Simulation summary

Q: What does HSE06 give for threefold vacancy beside Ti and Mg in polar HfO2 at Δμ(O) = −4.5 eV?
A: The optical depth of the first electron is 3.78 eV and the binding energy is 1.95 eV.

Task: estimate the r2SCAN (Freysoldt) result for Sn-adjacent fourfold vacancy in the ZrO₂ lattice at a Δμ(O) of −3 eV.
Answer: optical depth of the first electron 3.26 eV and correlation energy U -0.641 eV